[r²SCAN] monoclinic RbNaAs2O6 (No. 15): Rb 4p orbital occupancy per atom = 6.0, centre of gravity of the occupied Rb 4p states with respect to the top of the valence band = -7.75 eV, As 4s orbital occupancy per atom = 0.5, centre of gravity of the occupied As 4s states with respect to the top of the valence band = -8.24 eV, As 4p orbital occupancy per atom = 1.3, centre of gravity of the occupied As 4p states with respect to the top of the valence band = -4.38 eV
[r2SCAN+U] triclinic Ba9Ca3La4Fe8O30 (No. 1): effective density of states in the valence band at room temperature = 1.1e+20 cm⁻³, energy offset ΔE to the next same-spin valence band = 0.04 eV, splitting between the highest spin-up and highest spin-down valence states = 0.12 eV
[r²SCAN] orthorhombic NdAuAl (No. 62): L* value = 77, a* (CIELAB colour) = 2, colour coordinate b* = 10, chroma (C*ab) = 11
[r²SCAN] cubic Ca12MgCu6 (No. 204): principal component of the electric field gradient at the calcium site = 1.35 ×10²¹ V/m², asymmetry parameter of the electric field gradient at Ca = 0.62, magnitude of the Ca quadrupole coupling constant = 1.34 MHz, highest nuclear quadrupole resonance frequency of calcium = 0.275 MHz, principal component of the electric field gradient at the magnesium site = 0.00 ×10²¹ V/m², principal component of the electric field gradient at the copper site = 3.32 ×10²¹ V/m²
[r²SCAN] cubic CaLaAuIn (No. 216): N(EF) including spin-orbit coupling = 0.68 per eV per atom
[r2SCAN+rVV10] Ba4TaP4 (P42/nmc): Drude plasma frequency = 0.62 eV, rms electron group velocity at EF = 1.52 ×10⁵ m/s, resistivity–mean free path product (ρλ) = 210 ×10⁻¹⁶ Ω m², minimum unscreened plasma frequency = 0.61 eV, plasma frequency along the direction where it is highest = 0.65 eV, electrical resistivity times electron mean free path (ρ·λ) for transport along the best axis = 200 ×10⁻¹⁶ Ω m²
[r²SCAN] Sr3Au4Zn7 (C2/m): closest Zn–Zn contact distance = 2.50 Å, nearest-neighbour bond length d(Au–Zn) = 2.64 Å, nearest-neighbour bond length d(Sr–Zn) = 3.12 Å, nearest-neighbour bond length d(Sr–Au) = 3.18 Å
[r²SCAN] orthorhombic Pt2TiIn (No. 59): magnitude of the In quadrupole coupling constant = 65.9 MHz, highest nuclear quadrupole resonance frequency of indium = 10.9 MHz
[r²SCAN] orthorhombic DyMnCu4P3 (No. 62): nearest-neighbour bond length d(Cu–P) = 2.33 Å, nearest-neighbour bond length d(Mn–P) = 2.45 Å, nearest-neighbour bond length d(Dy–P) = 2.85 Å
[r2SCAN+rVV10] orthorhombic Cu2CdSiTe2Se2 (No. 42): mean net atomic charge of Cu from Bader analysis = 0.31 e, mean net atomic charge of Cd from Bader analysis = 0.70 e, mean net atomic charge of Si from Bader analysis = 1.44 e, mean net atomic charge of Te from Bader analysis = -0.47 e, mean net atomic charge of Se from Bader analysis = -0.91 e
[r²SCAN] Ta2AlC MAX phase (P63/mmc): Drude plasma frequency = 5.01 eV, rms electron group velocity at EF = 6.67 ×10⁵ m/s, resistivity–mean free path product (ρλ) = 13.9 ×10⁻¹⁶ Ω m², minimum unscreened plasma frequency = 2.45 eV, plasma frequency along the direction where it is highest = 5.89 eV, electrical resistivity times electron mean free path (ρ·λ) for transport along the best axis = 10.3 ×10⁻¹⁶ Ω m²
[r²SCAN] rhombohedral Hf2ZnN (No. 166): Hf 5d orbital occupancy per atom = 2.9, normalized first moment of the occupied Hf 5d projected density of states about EF = -2.86 eV, Zn 3d orbital occupancy per atom = 9.9, normalized first moment of the occupied Zn 3d projected density of states about EF = -7.17 eV, N 2p orbital occupancy per atom = 4.1, normalized first moment of the occupied N 2p projected density of states about EF = -5.74 eV
[r²SCAN] hexagonal Ag5Cu3F12 (No. 189): magnetization = 0.18 T, spin polarisation at the Fermi level = -100 %
[r²SCAN] orthorhombic Au5In (No. 65): formation energy = -0.09 eV per atom
[r2SCAN+rVV10] KAcSnS4 (P21/m): calculated Eg^dir (with SOC) = 2.69 eV
[r2SCAN+rVV10] monoclinic LiAsTe2 (No. 9): calculated band-gap energy = 0.33 eV
[r²SCAN] orthorhombic Ca3ZnIn2 (No. 65): compression modulus = 37 GPa
[r²SCAN] hexagonal Hf2BBi (No. 194): reflectivity at 450 nm = 50 %, reflectivity at 550 nm = 60 %, reflectivity at 633 nm = 60 %, reflectivity at 650 nm = 59 %
[r²SCAN] tetragonal Zn8In (No. 139) (remark: elastically unstable): ρ_calc = 7.53 g/cm^3
[r2SCAN+rVV10] tetragonal Fr2AmBr4 (No. 139): formation energy = -2.01 eV per atom
[r²SCAN] BeSiAsP (I212121): energy separation ΔE to the next valence band = 0.00 eV
[r2SCAN+rVV10] hexagonal Cs2NaSb (No. 194): calculated smallest valence-to-conduction band separation at the same k-point = 0.84 eV, calculated band gap in the presence of spin-orbit coupling = 0.69 eV
[r²SCAN] orthorhombic Sc6Mn2Sb (No. 71): mean net atomic charge of Sc from Bader analysis = 1.09 e, mean net atomic charge of Mn from Bader analysis = -2.16 e, mean net atomic charge of Sb from Bader analysis = -2.23 e
[r²SCAN] Ni4Ir2Pt3 (C2/m): nearest-neighbour bond length d(Ni–Pt) = 2.54 Å, nearest-neighbour bond length d(Ni–Ir) = 2.59 Å